## NbS in #187, (10-10)-plane biaxial strain: +2%, cell clamped out of plane
MS-B86bl results
density of states within about 0.2 eV of the Fermi energy: 0.657 states/eV per atom
⟨vF⟩: 5.617 10⁵ m/s
elastic strain energy: 15.95 meV per atom
average in-plane stress (tensile positive): 8.264 GPa

## MgTaIr2 in #123
TPSS results
density of states within about 0.2 eV of the Fermi energy: 0.584 states/eV per atom
⟨vF⟩: 5.690 10⁵ m/s

## Hf2WAu in #123
TPSS results
density of states within about 0.2 eV of the Fermi energy: 0.761 states/eV per atom
⟨vF⟩: 4.315 10⁵ m/s

## TiW6 in R-3m
HSE06 hybrid DFT results
density of states within about 0.2 eV of the Fermi energy: 0.328 states/eV per atom
G_VRH: 124.2 GPa
VRH Young's modulus: 326.5 GPa
elastic modulus C11: 462.1 GPa
elastic modulus C12: 205.6 GPa
elastic modulus C13: 222.1 GPa